Computed values

crystal, system, method, remark, "solute segregation energy, referenced to a substitutional site in bulk Ir (negative values favour segregation) [eV]"
Mg solute atom at the [001] symmetric tilt Σ5 (210) grain boundary in face-centred cubic Ir, "one solute per 0.83 nm² of GB, occupying the Ir site that is most compressed", r2SCAN meta-GGA, this method missed its lab check, -0.06